| crystal | symmetry | method | magnetization M [μB per atom] |
|---|---|---|---|
| cubic AlPdCoZr | F-43m, No. 216 | DFT-r2SCAN | 0.00 |